First-principles data

orthorhombic Nb₄Mo₃Ru in #47 by PBEsol+DMFT → largest paramagnetic-state d-shell local moment at long times 0.112 μB, largest instantaneous d-shell magnetic moment 1.742 μB, m*/m_band 1.105
tetragonal zinc titanium nitride in #122, (001)-plane biaxial strain: +4.5%, cell clamped out of plane by PBEsol+DMFT → largest paramagnetic-state d-shell local moment at long times 0.000 μB, largest instantaneous d-shell magnetic moment 1.353 μB
orthorhombic SrCuO₂ in #63, at p = 5 GPa by PBEsol+DMFT → largest paramagnetic-state d-shell local moment at long times 0.788 μB, largest instantaneous d-shell magnetic moment 0.919 μB
Fe2PtPd in Cmmm by PBEsol+DMFT → largest paramagnetic-state d-shell local moment at long times 2.644 μB, largest instantaneous d-shell magnetic moment 2.845 μB
tetragonal MoRuSi in #107 by PBEsol+DMFT → largest paramagnetic-state d-shell local moment at long times 0.127 μB, largest instantaneous d-shell magnetic moment 1.750 μB, m*/m_band 1.119
ZrRuGa in Imma by PBEsol+DMFT → largest paramagnetic-state d-shell local moment at long times 0.176 μB, largest instantaneous d-shell magnetic moment 1.521 μB, m*/m_band 1.126
L12 VIr₃ by PBEsol+DMFT → largest paramagnetic-state d-shell local moment at long times 0.147 μB, largest instantaneous d-shell magnetic moment 1.819 μB, m*/m_band 1.095
cubic RuLiZn₂ in #225 by PBEsol+DMFT → largest paramagnetic-state d-shell local moment at long times 0.116 μB, largest instantaneous d-shell magnetic moment 1.300 μB, m*/m_band 1.178
tetragonal FeRh₃Al₂ in #123, +1.5% uniaxial deformation along [100] by PBEsol+DMFT → largest paramagnetic-state d-shell local moment at long times 2.967 μB, largest instantaneous d-shell magnetic moment 3.093 μB
tetragonal Zr₃FeRh₂ in #123 by PBEsol+DMFT → largest paramagnetic-state d-shell local moment at long times 0.644 μB, largest instantaneous d-shell magnetic moment 1.804 μB, m*/m_band 1.419
tetragonal RuPtAl₂ in #123 by PBEsol+DMFT → largest paramagnetic-state d-shell local moment at long times 0.000 μB, largest instantaneous d-shell magnetic moment 1.360 μB, m*/m_band 1.062
full-Heusler ScCo₂Sn, at p = 20 GPa by PBEsol+DMFT → largest paramagnetic-state d-shell local moment at long times 0.388 μB, largest instantaneous d-shell magnetic moment 1.383 μB, m*/m_band 1.774
trigonal Fe₇Al₂ in #164, at p = 3 GPa by PBEsol+DMFT → largest paramagnetic-state d-shell local moment at long times 2.273 μB, largest instantaneous d-shell magnetic moment 2.580 μB
cubic K₂VMnF₆ in #225 by PBEsol+DMFT → largest paramagnetic-state d-shell local moment at long times 4.918 μB, largest instantaneous d-shell magnetic moment 4.926 μB
Ti4IrAg in P4/mmm, at 8 GPa by PBEsol+DMFT → largest paramagnetic-state d-shell local moment at long times 0.067 μB, largest instantaneous d-shell magnetic moment 1.673 μB, m*/m_band 1.128
trigonal HfVPtS₆ in #156, constrained to the HfNbPtS₆ lattice by PBEsol+DMFT → largest paramagnetic-state d-shell local moment at long times 0.945 μB, largest instantaneous d-shell magnetic moment 1.913 μB, m*/m_band 1.845